DFT results

Ti-W-Mo-Al compound TiWMoAl (F-43m, cubic), neutral Al vacancy, simulation box of 32 atoms / r2SCAN meta-GGA / density of states N(E) averaged over approximately EF ± 0.4 eV: 0.652 states/eV per atom